DFT results

H–Si(110) (every top-layer Si singly H-terminated), SnCl4 adsorbed, A = 1.25 nm² per cell
functional: r²SCAN+rVV10
shortest Sn–H distance between the molecule and the surface (Sn in the molecule, H in the surface): 3.23 Å

clean m-HfO<sub>2</sub>(-111), surface Hf atom (bonded to 6 O, and to C of the adsorbate; 1.4 Å below the adsorbate-free surface's top heavy atom) beside intact adsorbed acetylacetone (enol), θ = 0.76 nm⁻²
functional: r²SCAN+rVV10
remark: at best metastable, as a reacted form is lower
d<sub>min</sub>(Hf–O): 2.08 Å
length of the longest hafnium–oxygen bond: 2.15 Å
length of the Hf-C bond to the adsorbed species: 2.72 Å

Te-doped 4H-SiC (P6₃mc, 1.0×10²¹ cm⁻³, 2.08% of C sites substituted), periodic array of neutral dopants, site beside 4 Si (hexagonal), at the undoped r2SCAN lattice, site symmetry m, no spin-orbit coupling
functional: HSE06 on r²SCAN geometries
remark: not checked against measurements; another form is close in energy, and other methods may prefer it
change in VBM energy due to doping, with the host atom cores as reference: 0.115 eV
spectral weight P<sub>Km</sub>(k) of the valence band edge state: 79 %
Te share of the VB edge: 12 %

non-crystalline SiO<sub>2</sub> with 4.1 surface OH groups per square nanometer, reaction [CHO2]* + Hf(NMe2)4 → NMe2* + [CHO2]Hf(NMe2)3 (Hf(NMe2)4 = tetrakis(dimethylamido)hafnium) at a full inhibitor layer of HCOOH (bound by HCOOH + OH* → CHO2* + H2O; 4.1 per nm²), less one molecule per cell,, 1.45 nm² slab cell, gas phase at 10 Pa
functional: transition-state theory on rev-vdW-DF2//r²SCAN+rVV10
remark: not checked against measurements; a higher saddle may lie on the way; one patch of a glass that a learned potential made; the slab has a lower form; with estimated vibrations
log₁₀ of the net reaction rate per surface site (s⁻¹) at 150 °C, side reactions ignored: -8.0
log₁₀ of the net reaction rate per surface site (s⁻¹) at 250 °C, side reactions ignored: -7.5
log₁₀ of the net reaction rate per surface site (s⁻¹) at 350 °C, side reactions ignored: -7.1

•C≡Si3 center with F added close to the SiO<sub>2</sub>/4H-SiC{0001} interface of model 3, d = 0.9 Å into 4H-SiC, interface 2: SiO<sub>2</sub>/C-face 4H-SiC(000-1)
functional: r²SCAN
remark: one site in one model; the site was built around H, so may be tight; a lower structure may be missing; not checked against measurements
binding energy with respect to atomic F (positive = exothermic binding), q = 0 → 0: 4.09 eV
binding energy with respect to free atomic fluorine (positive when bound) for E<sub>F</sub> at the valence band edge of 4H-SiC: 4.09 eV
F binding energy E<sub>b</sub> (free-atom reference, positive if bound, E<sub>F</sub> at 4H-SiC midgap): 4.09 eV
E<sub>bind</sub>(F) (isolated-atom reference, exothermic positive, E<sub>F</sub> = E<sub>CBM</sub> of 4H-SiC): 2.90 eV

Li2MgIn (space group Fm-3m)
functional: r²SCAN + spin-orbit coupling
remark: not checked against measurements
Drude plasma frequency squared, (ħω_p,D)²: 44.2 eV²

amorphous InGaZnO4 (cooled at 3 K/ps), O atom (bonded to 1 In and 2 Ga; 3.10 Å from the defect) at an O vacancy (charge +2; the missing O was bonded to 1 In, 1 Ga and 1 Zn; nearest metals Zn at 2.3 Å, Zn at 2.8 Å, Ga at 3.0 Å, Ga at 3.0 Å and In at 3.2 Å)
functional: HSE06 on r²SCAN geometries
remark: such values missed their lab check; a learned potential made the glass
¹⁷O quadrupole coupling C_Q (eQV_zz/h): 5.44 MHz

C at the Σ5 (001) twist grain boundary in fcc Cu, one solute atom per 0.64 nm²
functional: RPBE
remark: only its sign in r2SCAN was checked against measurements
Rice-Wang change in work of separation per solute atom, solute at its most stable site on either fracture surface (negative if embrittling): -0.33 eV